Compound; Space group; Functional; Remark; ω_max(Γ) [cm⁻¹]
K5NaS3; P-62m; PET-MAD-S 1.6+D3(BJ) (machine-learned potential); without LO-TO splitting; 294
CsCl-type AuZn; -; GGA-PBE; without LO-TO splitting; 130
K2ZrMoO6; P4/mmm; PET-OMat-S (machine-learned potential); without LO-TO splitting; 728
Hf4ZrCN4; R3m; PET-OMat-S (machine-learned potential); without LO-TO splitting; 598